Computed values

formula, space group, theory, E_form [eV per atom]
infinite-layer BaCuO₂, -, r2SCAN+D3(BJ), -1.82
Sr₂PdAg, P4/mmm, DFT-LDA, -0.38
TlPbTeBr, R3m, rSCAN, -0.74
MgSc₃Pd₂, P4/mmm, r2SCAN meta-GGA, -0.63
Y₃RhGa₃Si₂, P6̄2m, HSE06 hybrid DFT, -0.93
In4Ni4Bi3Sb, P-43m, DFT (PBEsol), -0.08
CuAg₂In, I4/mmm, DFT-LDA, -0.01
ordered In₀.₂₅Ga₀.₇₅P₀.₇₅As₀.₂₅, P3m1, PET-OMat-S (machine-learned potential), -0.32
MnPd₅, Cmmm, DFT (PBEsol), -0.13
In₃GaNAs₃, P3m1, MS-B86bl, 0.00
In₆P₂AsSb₃, P3m1, r2SCAN+rVV10, -0.23
In₂BAlSb₄, Pm, r2SCAN meta-GGA, 0.08